Calculated properties

According to GGA-PBE, tetragonal Sn2ZrBa3O9 (P4/mmm) has an electron effective mass of 0.24 electron masses. According to r²SCAN, monoclinic SnSi2CO8 (C2) has an electron effective mass of 0.65 electron masses. At the GGA-PBE level, monoclinic Al2GaN3 (Pm) (under uniaxial strain of +1% in the [010] direction) shows an electron effective mass of 0.26 electron masses. According to r²SCAN, GaAlO3 (R3c) (+0.5% biaxial strain in the (0001) plane) has an electron effective mass of 0.36 electron masses. At the GGA-PBE level, rhombohedral NbTaLi2O6 (R3) (remark: doubtful) shows an electron effective mass of 1.39 electron masses. According to WC, orthorhombic Zr3HfO8 (Amm2) (at 5 GPa) has an electron effective mass of 0.80 electron masses. At the LDA level, B1 lithium chloride (at 3 GPa) shows an electron effective mass of 0.40 electron masses. At the LDA level, orthorhombic LiNa5S6 (Amm2) (ε_biax = -1.5% in the (001) plane) shows an electron effective mass of 0.34 electron masses.